Computed values

| Formula | Case | Theory | Remark | Result |
|---|---|---|---|---|
| amorphous In-Zn-O with In:Zn = 1:3 | O atom (bonded to 1 In and 3 Zn at 1.95 to 2.17 Å), defect-free, quenched sample 1 | LAK on r2SCAN geometries | such values missed their lab check; a learned potential made the glass | ¹⁷O C_Q -1.26 MHz |
| (101) face of alpha-cristobalite SiO2 carrying 4.9 hydroxyls per square nanometre as single silanols | Hf atom (in C5H7HfO2; bonded to 2 O and 5 C, and to O of the surface) of the adsorbed product of the step O-Hf(C5H5)(NMe2)(OH)* + H2O → O-Hf(C5H5)(OH)2* + HNMe2 (earlier: HfCp(NMe2)3 binds at O-H and loses NMe2 as HNMe2, then H2O replaces the grafted group's NMe2 with OH, releasing HNMe2), coverage 0.61 per nm² | r2SCAN ΔSCF on r2SCAN+rVV10 geometries | its lab check passed, but had no case like this; its calibration, in a metal, may not carry over; the product may have lower forms; less sure for a transition metal in a compound | Hf 4f7/2 BE (vs. E_vac of the adsorbate-free surface, one-point calibration to experiment) 22.38 eV |
| non-crystalline Si3N4 with 4.3 surface NH2 and 4.3 surface NH per square nanometer | reaction N-H* + Hf(MeCp)2Me(OMe) → N-Hf(MeCp)2(OMe)* + CH4 (Hf(MeCp)2Me(OMe) = methoxo(methyl)bis(methylcyclopentadienyl)hafnium) at a full inhibitor layer of acetic acid (bound by AcOH + NH2* → C2H3O2* + NH3; 4.3 per nm²), 1.16 nm² cell | optB88-vdW//r2SCAN+rVV10 | not checked against measurements; a spectator ligand has slipped on or left its metal; its edge-sharing tetrahedra may be unusually reactive; one patch of a glass that a learned potential made; the slab has a lower form | ΔE‡ relative to the separated reactants 1.50 eV; energy barrier with respect to the adsorbed state 2.61 eV; shift of the transition-state energy by the inhibitor, inhibited less uninhibited surface, each at its best site 1.65 eV; ΔE, separated reactants → adsorbed products 0.26 eV; ΔE, separated reactants → separated products -0.59 eV |
| an O vacancy in amorphous InGaZnO4 of low density (5.53 g/cm³) | 168-atom sample no. 3 | r2SCAN + transition-state theory | a learned potential made the glass; not checked against measurements; corrected for the glass's own relaxation | log10 of the defect diffusivity in cm²/s, charge +2, 100 °C -18.5; log10 of the defect diffusivity in cm²/s, charge +2, 200 °C -15.1; log10 of the defect diffusivity in cm²/s, charge +2, 300 °C -12.8; log10 of the defect diffusivity in cm²/s, charge +2, 400 °C -11.2 |